## infinite-layer SrCuO2
r2SCAN results
net magnetic moment: 0.00 μB/atom

## Cs2ZnTe (Fm-3m)
r2SCAN+rVV10 results
net magnetic moment: 0.00 μB/atom

## Mo2Mn3Si (P6_3/mmc), (11-22) surface
r2SCAN results
work function: 4.13 eV

## Ba2MnTe3 (Pnma)
r2SCAN+rVV10 results
largest atomic moment: 4.31 μB
magnetisation: 0.00 T
lead of parallel spins over the best other order: -33 meV per magnetic atom

## Ti10Ga3Sb3 (P-62m)
r2SCAN results
net magnetic moment: 0.00 μB/atom

## ScAl2F9 (P-3m1), (10-10) surface
r2SCAN results
ionization energy: 10.73 eV

## ordered MgTe0.5Se0.5 (P-4m2)
HSE06 results
calculated least direct gap: 2.82 eV

## ordered Sb2Se1.5S1.5 (Pmc2_1)
r2SCAN+rVV10 results
formation energy: -0.30 eV/atom